DFT results

Compound, Case, Functional, Workfunction [eV]
half-Heusler ZrPtSn, "(100) slab, outermost layer a half layer of Pt, subsurface ZrSn", r2SCAN meta-GGA, 3.9